1. TiSi [#62], interstitial Nb diffusion, axes b < c < a: optB86b-vdW on r²SCAN geometries (remark: not checked against measurements) E_int − E_min, with E_int for the true interstitial and E_min for the lowest-energy form, on a host site 0.70 eV
2. RuSi [#221], interstitial Ga diffusion: optB86b-vdW on r²SCAN geometries (remark: not checked against measurements) E_int − E_min, with E_int for the true interstitial and E_min for the lowest-energy form, on a host site 1.15 eV
3. Pd2Si [#189], interstitial Os diffusion: PBEsol on r²SCAN geometries (remark: not checked against measurements) E_int − E_min, with E_int for the true interstitial and E_min for the lowest-energy form, on a host site 0.25 eV
4. NbC [Fm-3m], Na migration by the interstitial mechanism: DFT-r2SCAN (remark: not checked against measurements) E_int − E_min, with E_int for the true interstitial and E_min for the lowest-energy form, on a host site 0.33 eV